Calculated properties

amorphous Y$_{2}$Si$_{2}$O$_{7}$ with one added Mo atom, in charge state 0, mean value across supercells by r²SCAN (remark: a learned potential made the glass) => Bader atomic charge of Mo at the migration starting point 1.08 e, net spin moment at the start of migration 3 μB, NN distance of Mo (initial state, IS, of the migration path) 1.98 Å, initial-state strain energy of the glass matrix for migration 7.21 eV
half-monolayer (2×1) phase of O in triply coordinated sites on Mo(110), surface Mo atom (bonded to O and 10 Mo, and to N of the adsorbate; 1.0 Å below the adsorbate-free surface's top heavy atom) beside reacted Hf(NEt2)4 (split into C12H30HfN3 (on O) and C4H10N (on Mo)), at a coverage of 0.55/nm² by r2SCAN on r2SCAN+rVV10 geometries (remark: other products may be lower) => net Bader charge of the molybdenum atom in the ground state 0.65 e, Bader charge of Mo with the core hole (hole charge included) 0.20 e
RhAl (rhodium aluminide) (Pm-3m), $\mathrm{Mo_{Rh}}$ center by r²SCAN => net Bader charge of molybdenum -2.20 e, atomic magnetic moment of molybdenum 0 μB, Ω$_{rel}$ 3.2 Å³, nearest Mo–Al separation 2.57 Å, nearest Mo–Rh separation 3.04 Å
amorphous AlN with one added Mo atom, q = +1, average of the lowest-energy sites of the cells by r²SCAN (remark: a learned potential made the glass) => Mo Bader charge 0.73 e
amorphous Al$_{2}$SiO$_{5}$ with one added Mo atom, q = +3, average of the lowest-energy sites of the cells by r²SCAN (remark: a learned potential made the glass) => Mo Bader charge 1.92 e, net magnetic moment (spin) 3 μB
amorphous GeO$_{2}$ with one added Mo atom, in charge state 0, mean value across supercells by r²SCAN (remark: a learned potential made the glass; a saddle is unconfirmed) => Q$_{Bader}$(Mo) at the saddle point of the migration path 2.19 e, total magnetic moment at the transition state of migration 2 μB
clean Co(0001), Mo atom (bonded to 8 C, and to 4 Co of the surface) of intact adsorbed Mo(C6H6)2, at a coverage of 1.19/nm² by r2SCAN on r2SCAN+rVV10 geometries (remark: partly dissociated, with a bond stretched by over 18%) => net Bader charge of the molybdenum atom in the ground state 0.98 e, Bader charge of Mo with the core hole (hole charge included) 0.57 e, Mo atomic spin moment (ground state) 0.32 μB, spin moment on the molybdenum atom in the core-hole final state 0.31 μB, adsorbate's uptake of Bader electrons in response to core ionisation (overstates the charge transfer) 1.15
extra Mo atom in amorphous sp²-bonded BN, q = +3, average of the lowest-energy sites of the cells by r²SCAN (remark: the glass is a bond-switching model; the guest binds to a flaw of the glass in some cells) => Mo Bader charge 1.68 e, net magnetic moment (spin) 2.3 μB